First-principles data

CdTe (cadmium(II) telluride), (110)-oriented surface, 13.8 Å thick film by revTPSS (remark: doubtful: it includes the strain energy of another functional's geometry) -> surface formation energy 0.2 J m-2
Ga2AlAs2Sb (space group Imm2) by SevenNet-0 (machine-learned potential) -> ΔE_f -0.3 eV atom⁻¹
SrCaAu₄O₈ (space group I4̄) by mBJ -> harmonic mean of the directional hole effective masses 1.442 mₑ
Ga₂AlInO₆ (space group R3) by PBE -> CBM effective mass 0.25 mₑ